Formula; Symmetry; Case; Method; Average DOS within approximately ±0.4 eV of the Fermi level [states/eV per atom]
Ni2CoRuSi8; #166; P = 12 GPa; vdW-DF3-opt2; 0.244